Simulation summary

When triclinic Ge5C2F2 (P-1) is calculated with the learned potential PET-MAD, at its own relaxed structure and not DFT's, the MLIP-relaxed volume is 19.19 Å3/atom, the formation energy from a machine learning potential at its own optimized geometries is -0.672 eV atom⁻¹ and the ΔE_MLIP vs. competing phases (all phases MLIP-relaxed) is 59 meV atom⁻¹.